{"formula": "a-Si4N2O5", "case": "Zr-on-Si substitution (Zr_Si), mean over sites, Fermi level at the valence band's top, against ω-Zr and Si", "xc": "DFT-r2SCAN", "remark": "the same calculation in HSE06 failed its lab check in oxides; a learned potential made the glass", "formation energy of the +1 charge state [eV]": -0.01, "formation energy of the 0 charge state [eV]": -0.28, "formation energy of the -1 charge state [eV]": 3.53}
{"formula": "amorphous tin indium silicon tungsten oxide (In/(Sn+In+Si+W) = 0.17, Si/(Sn+In+Si+W) = 0.1, W/(Sn+In+Si+W) = 0.09)", "xc": "r2SCAN+rVV10", "remark": "a learned potential made the glass; this method failed its lab check; its conductivities tend to be low", "κAF at 100 K [W/(m K)]": 0.395, "κAF at 150 K [W/(m K)]": 0.522, "κAF at 200 K [W/(m K)]": 0.609, "κAF at 250 K [W/(m K)]": 0.669, "κAF at 400 K [W/(m K)]": 0.765, "κAF at 500 K [W/(m K)]": 0.795}